We ran rev-vdW-DF2//r²SCAN+rVV10 on initially clean rutile TiO2(110) with 7.8 adsorbed HF molecules per nm² (1.15 nm² cell) (remark: a rebuilt layer, which a real surface needn't reach; sensitive to the slab's thickness) and found that its ΔE_vac vs. the unmodified surface (referenced to the potential deep in the slab) is -0.04 eV. We ran HSE06 on r²SCAN geometries on an O atom (bonded to 2 In and 1 Ga; to 3 In and 1 Ga without the defect; 2.64 Å from the defect) at an O vacancy (charge +2; the missing O was bonded to 3 In and 1 Ga; nearest metals In at 2.2 Å, Ga at 2.3 Å, In at 2.5 Å, In at 2.6 Å and Ga at 3.8 Å) in amorphous In-Ga oxide (In:Ga = 1:1) (remark: such values missed their lab check; a learned potential made the glass) and found that its electric quadrupole coupling constant C_Q of the O-17 nucleus is 4.78 MHz. When the α-PbO2 phase of TiO2 with 7 tin in place of titanium per 8 formula units (one quasi-random cell, stress-free, space group C2) is calculated with HSE06 on r²SCAN+rVV10 geometries (remark: not checked against measurements; the α-PbO2-type cell's phonons weren't tested), the calculated electronic band gap is 3.74 eV. When the ligand transfer F* + NbCl5 → Cl* + NbFCl4, which hands Cl to a top Zn atom (originally bonded to 4 F and 1 O) on fluorinated (10-10) facet of wurtzite-phase ZnO carrying 11.9 F per square nanometre (1.34 nm² cell) is calculated with transition-state theory on rev-vdW-DF2//r²SCAN+rVV10 (remark: r2SCAN+rVV10 missed its lab check on barriers; a higher saddle may lie on the way; a ligand has nearly transferred in the adsorbed state; a lower path may exist; much of the barrier may be the way back from a partly reacted state; the products lie above the transition state; the surface is metastable, as it has a lower form), the log10 of the surface reaction rate constant in s⁻¹ at 150 °C, from the adsorbed state is 10.4, the log10 of the surface reaction rate constant in s⁻¹ at 250 °C, from the adsorbed state is 10.9 and the log10 of the surface reaction rate constant in s⁻¹ at 350 °C, from the adsorbed state is 11.1. When the gas-phase dissociation WO(NMe2) → W(NMe2) + O is calculated with ωB97M-V//ωB97X-D3(BJ) (remark: not checked against measurements), the bond dissociation energy D_0 is 7.14 eV. We ran r²SCAN on the complex formed by interstitial H and the O vacancy in ZrSiO4 (zirconium silicate) in I4_1/amd, #141 (in its lowest form at each charge) (remark: the supercell may bias an open shell's anisotropy; not checked against measurements) and found that its lowest principal value of the force dipole tensor at defect charge q = -2, Fermi level at the top of the valence band (positive when it dilates the crystal) is -2.3 eV, its median eigenvalue of P_ij for q = -2 and E_F = E_v (positive = lattice expansion) is 4.8 eV and its maximum principal elastic dipole, charge -2, E_F − E_VBM = 0 (positive for expansion) is 11.2 eV. When an isolated system of one neutral niobium atom and one neutral tellurium atom (lowest electronic state found, relative to the separate atoms) is calculated with scalar-relativistic PBE0 (remark: not checked against measurements), the energy relative to the separated atoms at R = 1.4 Å is 52.61 eV, the energy relative to the separated atoms at R = 1.5 Å is 34.58 eV, the energy relative to the separated atoms at R = 1.6 Å is 22.00 eV, the energy relative to the separated atoms at R = 1.8 Å is 7.078 eV, the energy relative to the separated atoms at R = 2 Å is 0.159 eV and the energy relative to the separated atoms at R = 2.2 Å is -2.761 eV. We ran ωB97M-V without VV10//ωB97X-D3(BJ) on gaseous BH2(NH3) (name: amminedihydridoboron) (remark: not checked against measurements) and found that its static electronic polarizability (α_xx + α_yy + α_zz)/3 is 6.26 Å³. We ran r²SCAN+rVV10 on one CO molecule in amorphous SiBCN with 8 at.% H (Si28B24N54C8H10 model) (remark: not checked against measurements; the glass is a bond-switching model; for the intact gas, which may also react with the glass; may be too low, as a cell with no path isn't counted) and found that its median of E_TS − E_gas for permeation over 4 cells (TS: highest point of the easiest path through the glass, gas: free-gas reference state) is 0.94 eV and its activation energy for permeation with ZPE correction (peak of the most favourable route through the glass, measured from the free gas, median across 4 cells) is 0.99 eV. When the reaction [C4H7O]* + Ru(tmm)(CO)3 → [C4H7O]Ru(tmm)(CO)2* + CO (Ru(tmm)(CO)3 = tricarbonyl(trimethylenemethane)ruthenium) at a full inhibitor layer of butanal (bound by butanal → C4H7O* + ½ H2; 3.8 per nm²) on bare Ru(0001) (1.57 nm² cell, gas at 10 Pa) is calculated with transition-state theory on r²SCAN+rVV10 (remark: not checked against measurements; from a constrained structure, not a true saddle; with estimated vibrations), the log10 of the pre-exponential factor for the reaction from the adsorbed state in s⁻¹ at 250 °C is 12.5 and the log10(k/s⁻¹) from the adsorbed state at 250 °C is -9.2. We ran PBEsol + transition-state theory with r²SCAN vibrations on the Hf adatom on Al/Hf-terminated CrB-type HfAl(001) (ideal cut) (remark: the same calculation in r2SCAN missed its lab check on pure metals' adatoms; its lowest form is Hf on Al's site plus Al adatom; this ideal face wouldn't be stable in equilibrium) and found that its log10 D_defect (cm²/s) at 300 °C, ∥ [100] is -14.9. When gaseous ZnH(vinyl) (name: hydrido(vinyl)zinc) is calculated with PBE0-D3(BJ)//ωB97X-D3(BJ) (remark: not checked against measurements), the vertical ionization energy is 9.79 eV and the adiabatic ionisation potential (AIP) is 9.07 eV.